Calculated properties

PBE predicts that Ag2Ga6Sr3Zn4 in No. 139 has a total magnetic moment per atom of 0.0 Bohr magnetons per atom.